DFT results

r2SCAN meta-GGA run on Rb(O2)3 (C2/c) finished: largest site-resolved magnetic moment = 0.54 μ_B, μ_0M = 0.00 T, ferromagnetic stabilization energy relative to the lowest competing magnetic order = -5 meV per magnetic atom
r2SCAN meta-GGA run on Cd1 La1 Pd1 (P-62m, No. 189), (11-21) surface plane finished: surface energy per unit area = 0.93 J/m^2